Calculated properties

formula; case; method; remark; result
α-cristobalite SiO2(101) with 4.9 single silanols per nm²; band of the O-H stretch of OH bonded to Si (one mode per cell) at the reacting site before the step O-SiMe3* + SiCl4 → O-SiCl3* + SiMe3Cl (earlier: SiMe3(NMe2) binds at O-H and loses NMe2 as HNMe2), 1.6 nm² cell; r2SCAN+rVV10; -; "mean length of the stretching bonds 0.963 Å; Cartesian force constant between the bond's two atoms (along the bond) 48.9 eV/Å²"
amorphous InGaZnO4 with 6.9 OH per nm²; band of the O-H stretch of OH bonded to Ga (one mode per cell) at the reacting site before the step O-H* + WF6 → O-WF5* + HF, 1.2 nm² cell; r2SCAN+rVV10; one small patch, and a learned potential made the glass; "mean length of the stretching bonds 0.961 Å; Cartesian force constant between the bond's two atoms (along the bond) 50.2 eV/Å²"
adsorbate-free (-111) face of monoclinic-phase ZrO2; "band of the Mo-O stretch of O bonded to Mo and Zr (the lower in wavenumber of 2 such; one mode per cell) at the reacting site after the step MoO2Cl2 → MoO2Cl* + Cl*, 1.3 nm² cell"; r2SCAN+rVV10; the product may have lower forms; "mean length of the stretching bonds 1.758 Å; Cartesian force constant between the bond's two atoms (along the bond) 33.2 eV/Å²"
Si(100)-(2×1), with one OH and one H on each dimer, and every OH on the same side of the row; "band of the Si-O stretch of O bonded to Mo and Si (mixed with the Mo-O stretch of O bonded to Mo and Si; one mode per cell) at the reacting site after the step O-H* + MoO2Cl2 → O-MoO2Cl* + HCl, 1.2 nm² cell"; DFT-PBEsol; the product may have lower forms; mean length of the stretching bonds 1.692 Å